hafnium cobalt silicide Hf3Co2Si3 [Cmcm]
functional: DFT-PBE
distance from Si to its farthest first-shell neighbor: 2.992 Å

La2Si2O7 [P21/m], +1.5% equibiaxial strain in (001)
functional: DFT-r2SCAN
distance from Si to its farthest first-shell neighbor: 1.680 Å

titanium palladium silicide TiPdSi2 [Pmc21], -2% equibiaxial strain in (010)
functional: DFT-PBE
distance from Si to its farthest first-shell neighbor: 3.017 Å
strain along the (010) plane normal: 2.932 %

TaNbSiGe [Pmm2], at 1.5 GPa
functional: DFT-PBEsol
distance from Si to its farthest first-shell neighbor: 3.196 Å
volume change: -0.844 %

cobalt hafnium zirconium silicide Co6HfZr2Si6 [C2/m], uniaxial strain ∥ [100]: -0.75%
functional: DFT-PBE
distance from Si to its farthest first-shell neighbor: 2.343 Å
average lateral strain: 0.213 %

ZrTi2Si2Ge [Cmmm], +0.75% uniaxial strain along [100]
functional: DFT-PBE
distance from Si to its farthest first-shell neighbor: 3.043 Å
average lateral strain: -0.268 %

SnSi2O6 [C2], pressure: 6 GPa
functional: DFT-PBE
distance from Si to its farthest first-shell neighbor: 1.644 Å
volume change: -14.21 %

ordered Hf0.5Zr0.5TaSi2 [Pmm2], +2% equibiaxial strain in (001)
functional: DFT-r2SCAN
distance from Si to its farthest first-shell neighbor: 3.102 Å
strain along the (001) plane normal: -2.363 %

PtNi3Ge2Si2 [Pm], +3% equibiaxial strain in (001)
functional: DFT-PBEsol
distance from Si to its farthest first-shell neighbor: 2.832 Å
strain along the (001) plane normal: -3.252 %

ordered Ge1.5Si1.5N4 [Pm], uniaxial strain ∥ [010]: -2.25%
functional: DFT-PBEsol
distance from Si to its farthest first-shell neighbor: 1.758 Å
average lateral strain: 0.449 %

PdPtGeSi [Pm], -1.5% equibiaxial strain in (100)
functional: DFT-PBE
distance from Si to its farthest first-shell neighbor: 2.973 Å
strain along the (100) plane normal: 1.667 %

CrB-type YSi, +1.2% equibiaxial strain in (100)
functional: DFT-PBE
distance from Si to its farthest first-shell neighbor: 2.528 Å
strain along the (100) plane normal: -0.760 %

ordered TiGe0.25Si1.75 [C2], uniaxial strain ∥ [001]: +3%
functional: DFT-PBEsol
distance from Si to its farthest first-shell neighbor: 3.258 Å
average lateral strain: -0.408 %

SnSi5Ge6 [C2], +2% equibiaxial strain in (010)
functional: DFT-PBEsol
distance from Si to its farthest first-shell neighbor: 2.459 Å
strain along the (010) plane normal: -1.585 %

Si4C3Ge [Cm], +1% uniaxial strain along [001]
functional: DFT-PBEsol
distance from Si to its farthest first-shell neighbor: 2.028 Å
average lateral strain: -0.277 %

iridium nickel silicide IrNiSi2 [Pmn21], -1.5% equibiaxial strain in (001)
functional: DFT-PBE
distance from Si to its farthest first-shell neighbor: 2.711 Å
strain along the (001) plane normal: 1.437 %

Hf3SiO8 [Immm], -2.25% biaxial strain in the (100) plane
functional: DFT-r2SCAN
distance from Si to its farthest first-shell neighbor: 1.865 Å
strain along the (100) plane normal: 1.419 %

GeSi5 [Pmma], uniaxial strain ∥ [010]: -2.4%
functional: DFT-r2SCAN
distance from Si to its farthest first-shell neighbor: 2.396 Å
average lateral strain: 0.470 %

Si3CO8 [C2/m], pressure: 12 GPa
functional: DFT-PBE
distance from Si to its farthest first-shell neighbor: 1.859 Å
volume change: -6.851 %

ordered Ge0.5Si0.5O2 [Cmmm], uniaxial strain ∥ [100]: +3%
functional: DFT-r2SCAN
distance from Si to its farthest first-shell neighbor: 1.858 Å
average lateral strain: -0.343 %

ZrTiSi2 [Pmn21], -1.2% biaxial strain in the (001) plane
functional: DFT-PBE
distance from Si to its farthest first-shell neighbor: 2.935 Å
strain along the (001) plane normal: 0.633 %

lanthanum titanium iron silicide LaTiFe4Si4 [C2/m], uniaxial strain ∥ [010]: +1.5%
functional: DFT-PBE
distance from Si to its farthest first-shell neighbor: 2.473 Å
average lateral strain: -0.492 %

sinoite (Si2N2O), uniaxial strain ∥ [100]: +1.2%
functional: DFT (LDA)
distance from Si to its farthest first-shell neighbor: 1.728 Å
average lateral strain: -0.272 %

molybdenum chromium silicide MoCr2Si6 [C222], -2.4% equibiaxial strain in (001)
functional: DFT-PBE
distance from Si to its farthest first-shell neighbor: 2.579 Å
strain along the (001) plane normal: 1.374 %